formula & symmetry & system & functional & remark & result \\
\hline
HgBe4Te5 & I-4m2 & - & r2SCAN+rVV10 & - & density 5.87 g/cm³; E_hull (compound itself excluded from the hull) 33 meV atom⁻¹; cohesive energy per atom 3.23 eV per atom \\
Si2OS3 & P-4n2 & - & r2SCAN+rVV10 & - & shear modulus of elasticity 23 GPa; modulus of elasticity 52 GPa \\
LiScS2 & P6_3mc, hexagonal & - & r2SCAN+rVV10 & - & density 2.49 g/cm³; E_hull (compound itself excluded from the hull) 44 meV atom⁻¹; cohesive energy per atom 4.99 eV per atom \\
Ni2RhIr2 & C2/m, monoclinic & - & r2SCAN+rVV10 & - & density 15.82 g/cm³; E_hull (compound itself excluded from the hull) 33 meV atom⁻¹; cohesive energy per atom 6.15 eV per atom; density of states at the Fermi level 1.06 per eV per atom \\
PtSiS(100) surface & P2_13, cubic & - & r2SCAN+D4 & - & E_vac − E_VBM 5.64 eV \\
FeNi2 & Immm, orthorhombic & - & r²SCAN & - & average volume per atom 10.9 Å3/atom \\
Mg2In2SeS4 & P-3m1, trigonal & - & r2SCAN+rVV10 & - & average volume per atom 22.9 Å3/atom \\
TaOsP & F-43m, cubic & - & a learned potential, harmonic, on a structure that the potential relaxed and DFT didn't & - & lowest zone-center optical phonon frequency (MLIP, imaginary shown as negative) 76 cm⁻¹; ω_max(Γ) (MLIP, no LO-TO splitting) 321 cm⁻¹; lowest vibrational wavenumber among modes that double the unit cell (machine-learned force field, negative when imaginary) -73 cm⁻¹; MLIP minimum phonon frequency ω_min (negative if imaginary, otherwise 0) -90 cm⁻¹; phonon ω_max (MLIP) 325 cm⁻¹ \\
Pr2Fe2O3S2 & I4/mmm & - & r²SCAN & 4f moments left out & maximum magnetic moment on an individual atom 3.20 μB; μ_0M_s 0.00 T; energetic preference for ferromagnetism over the lowest-lying alternative ordering -49 meV per magnetic atom \\
NdWN3 & Pna2_1, orthorhombic & - & r2SCANh & 4f moments left out & net magnetization 0.00 Bohr magnetons per atom \\
ZrOsTe & F-43m, cubic & - & r²SCAN & - & density 10.73 g/cm³; cohesive energy per atom 5.91 eV per atom \\
Na4Li7MgSn4 & P-43m & - & r²SCAN & - & ΔH_f -0.35 eV per atom \\
ZnGa2GeN4 & I-42m, tetragonal & - & TASK & - & TASK-calculated energy separation between the lowest direct gap and the fundamental gap 0.00 eV \\
Sc2TiN3 & P-3m1, trigonal & double counting: following, bands: r2scan, kelvin: 600, wavelength: 633 & r2SCAN+DMFT at 600 K with no U on the anions, paramagnetic, from the conductivity under 0.5 eV & - & DMFT plasma frequency from the optical conductivity below 0.5 eV 4.31 eV \\
LiW2O6 & P4_2/mnm, tetragonal & - & r²SCAN & - & shear modulus of elasticity 63 GPa; modulus of elasticity 163 GPa \\
PaOs3B & P-6m2 & - & r2SCAN+rVV10 & - & average volume per atom 15.0 Å3/atom \\
Pt3TeSe2 & P-3m1 & - & rev-vdW-DF2 & - & density 11.55 g/cm³; E_hull (compound itself excluded from the hull) 40 meV atom⁻¹; density of states at the Fermi level 0.55 per eV per atom \\
Rb11Bi5O12 & Cm & - & r2SCAN+rVV10 & - & average volume per atom 23.9 Å3/atom \\
Heusler LiAg2Sn & Fm-3m & - & r²SCAN & - & net magnetization 0.00 Bohr magnetons per atom \\
Na3N & Pnma, orthorhombic & - & r²SCAN & - & B_0 23 GPa \\
SrI2·6H2O(0001) surface & P321, trigonal & - & r2SCAN+rVV10 & - & surface energy 0.29 J m-2 \\
Ni2TeS3 & P-3m1 & - & r2SCAN+rVV10 & - & calculated electronic band gap 0.00 eV \\
TiVC2 & P4/mmm & - & r²SCAN & - & shear modulus of elasticity 214 GPa; modulus of elasticity 516 GPa \\
Rb2TeS2 & Cmc2_1, orthorhombic & - & r2SCAN+rVV10 & - & average volume per atom 31.7 Å3/atom \\